rhombohedral ordered Ga<sub>0.5</sub>Al<sub>1.5</sub>O<sub>3</sub> (space group #148), R-3 order with 50% unlike pairs | r²SCAN (remark: doubtful: it includes the strain energy of another functional's geometry) | energy relative to the R3 ordering 3.393 meV/atom